Calculations on Ta5Nb2Mn [Pbam] with r2SCAN yield a Bader partial charge averaged over Ta sites of -0.02 e, a Bader partial charge averaged over Nb sites of 0.23 e and a Bader partial charge averaged over Mn sites of -0.35 e.